harmonic transition-state theory on optB88-vdW//rev-vdW-DF2 gives the reaction Si2H6* → 2 SiH3* on Si-terminated CoSi2(111) (remark: the same calculation in rev-vdW-DF2 missed its lab check on barriers) a log10 of the backward rate constant in s⁻¹ (300 °C, per site at unit coverages) of -6.1 and a log10 of the reaction probability per collision from the gas (300 °C) of -7.6. harmonic transition-state theory on optB88-vdW//rev-vdW-DF2 gives the reaction Co(acac)2* → Co(CH3C(O)CHC(CH2)O)(acac)* + H* on Al/Co-terminated CoAl(110) (acac: acetylacetonate) (remark: the same calculation in rev-vdW-DF2 missed its lab check on barriers; the program warned about an electronic state) a log10 of the backward rate constant in s⁻¹ (300 °C, per site at unit coverages) of 4.0. harmonic transition-state theory on r2SCAN+rVV10//rev-vdW-DF2 gives the reaction Al(CH3)2Cl* + TaCl5* → Al(CH3)2Cl2* + TaCl4* on Al-terminated Al3Ta(110) (remark: the same calculation in rev-vdW-DF2 missed its lab check on barriers; the program warned about an electronic state; further bonds break past the saddle) a log10 of the backward rate constant in s⁻¹ (300 °C, per site at unit coverages) of 0.4. harmonic transition-state theory on optB88-vdW//rev-vdW-DF2 gives I transfer from adsorbed SiBrI to the Si/Ti-terminated C54-TiSi₂(131) surface (unit cell with a < b < c) to give SiBr* and I* (remark: the same calculation in rev-vdW-DF2 missed its lab check on barriers; a lower path, on which other bonds change too, may exist; the barrier may be far too high, as the path may not begin at the reactant's lowest pose; the path may not begin at the reactant's pose) a log10 of the backward rate constant in s⁻¹ (300 °C, per site at unit coverages) of 5.8. harmonic transition-state theory on RPBE//rev-vdW-DF2 gives the elementary step SiClI₃* → SiI₃* + Cl* on the Si-terminated (011) surface of PtSi (axes b < a < c) (remark: a pose with a barely broken bond is lower; the path may rise further; it probably has a faster way to split; only an estimate, as no saddle converged) a log10 of the backward rate constant in s⁻¹ (300 °C, per site at unit coverages) of -1.7. harmonic transition-state theory on optB88-vdW//rev-vdW-DF2 predicts that the reaction H2* → 2 H* on Ru(0001) precovered with 3.9 C2H5 per nm² (1.02 nm² cell) (remark: the same calculation in rev-vdW-DF2 missed its lab check on clean surfaces' barriers) has a log10 of the backward rate constant in s⁻¹ (300 °C, per site at unit coverages) of 8.3 and a log10 of the reaction probability per collision from the gas (300 °C, if the layer doesn't block it) of 0.0. harmonic transition-state theory on RPBE//rev-vdW-DF2 gives the elementary step MoO₂Cl₂* + Si* ⟶ MoO₂Cl* + SiCl* on Si-precovered Mo(110) at 16.9 Si per nm² (in-plane cell area 1.12 nm²) (remark: the surface itself rearranges) a log10 of the backward rate constant in s⁻¹ (300 °C, per site at unit coverages) of -2.4. harmonic transition-state theory on r2SCAN+rVV10//rev-vdW-DF2 predicts that the surface reaction CCHCHCHCCHCHC_ads → CHCHCHC_ads + CCHCHC_ads on Rh(111) with an O precoverage of 6.0 × 10¹⁴ atoms/cm² (in-plane cell area 1.01 nm²) (remark: the same calculation in rev-vdW-DF2 missed its lab check on clean surfaces' barriers; the layer rearranges into a higher form than its reference, and a lower one may exist; the slab's lower magnetic state isn't used; may be too fast, as any rise to the separated fragments isn't counted) has a log10 of the backward rate constant in s⁻¹ (300 °C, per site at unit coverages) of 5.1.